DFT results

ruthenium oxide Ru$_{2}$O$_{5}$ (C2/c, No. 15)
functional: PBEsol+DMFT at 600 K, paramagnetic
m*/m$_{band}$ (DMFT): 1.32
Sommerfeld coefficient γ per formula unit from DMFT: 12.2 mJ/(mol K²)
DMFT instantaneous local magnetic moment: 1.711 Bohr magnetons
long-time μ$_{loc}$ (DMFT): 0.35 Bohr magnetons
computed paramagnetic-phase band gap from dynamical mean-field theory: 0.0 eV